DFT results

r2SCAN meta-GGA gives S1 Ti2 Zr1 (space group Cmcm, #63) a calculated band-gap energy of 0.0 eV.